Simulation summary

When a Pt-for-C substitution (PtC) in zinc-blende SiC (defect charge +1, spin moment 1 μB, 1×10²⁰ defects per cm³, phonon-electron scattering not included) is calculated with HSE06 (partly with r2SCAN force constants) + T-matrix and Boltzmann transport (remark: the same calculation in r2SCAN missed its lab check on dopants that give free carriers; the defect's scattering is probably a little low; leaves out scattering by the defect's spin or reorientation; from a small supercell, whose images affect the defect strongly), the 300 K lattice thermal conductivity with phonon MFPs boundary-limited to 20 nm is 29.7 W/mK, the 300 K lattice thermal conductivity with phonon MFPs boundary-limited to 100 nm is 63.9 W/mK and the 300 K lattice thermal conductivity with phonon MFPs boundary-limited to 1000 nm is 98.1 W/mK.
When Mg on a lattice site (MgC) in cubic diamond (C) (q = +1, S = 3/2, without phonon–carrier scattering, n_def = 1×10²⁰ cm⁻³) is calculated with r2SCAN + T-matrix and Boltzmann transport (remark: this method missed its lab check on dopants that give free carriers; leaves out scattering by the defect's spin or reorientation), the 300 K lattice thermal conductivity with phonon MFPs boundary-limited to 20 nm is 62.5 W/mK, the 300 K lattice thermal conductivity with phonon MFPs boundary-limited to 100 nm is 171 W/mK and the 300 K lattice thermal conductivity with phonon MFPs boundary-limited to 1000 nm is 341 W/mK.
When Y on In's site in ZnInGaO4 (R3m) (ordered model, neutral, 1e20 defects/cm³, averaged over directions) is calculated with HSE06 (partly with r2SCAN force constants) + T-matrix and Boltzmann transport (remark: the same calculation in r2SCAN missed its lab check; the real, disordered material conducts heat much less well), the 300 K lattice thermal conductivity with phonon MFPs boundary-limited to 20 nm is 5.77 W/mK, the 300 K lattice thermal conductivity with phonon MFPs boundary-limited to 100 nm is 10.4 W/mK and the 300 K lattice thermal conductivity with phonon MFPs boundary-limited to 1000 nm is 17.7 W/mK.
We ran PBEsol (partly with r2SCAN force constants) + T-matrix and Boltzmann transport on Sn on Al's site in wurtzite AlN (P63mc) (charge +1, no free-carrier scattering, 1e20 defects/cm³, averaged over directions) (remark: the same calculation in r2SCAN missed its lab check on dopants that give free carriers) and found that its lattice thermal conductivity at 300 K with defect scattering from the mass difference only is 130 W/mK.